Simulation summary

compound; method; magnitude of the transition state's imaginary frequency [cm-1]; F-H distance in the transition state (breaking bond) [Å]; Co-C distance in the transition state (breaking bond) [Å]; C-H distance in the transition state (forming bond) [Å]; Co-F distance in the transition state (forming bond) [Å]
the gas-phase reaction CoCp(CO)2 + HF → CoF(CO)2 + CpH; PBE0-D3(BJ); 768; 1.247; 3.188; 1.307; 1.875